First-principles data

PtPdSi<sub>2</sub> (P2<sub>1</sub>/m) by r2SCAN meta-GGA -> density of states within about 0.2 eV of the Fermi energy 0.229 states/eV per atom
YZrAs, (100) film, about 8 Å thick (on the ordered crystal's own axes) by PBEsol+SOC -> density of states within about 0.2 eV of the Fermi energy 1.213 states/eV per atom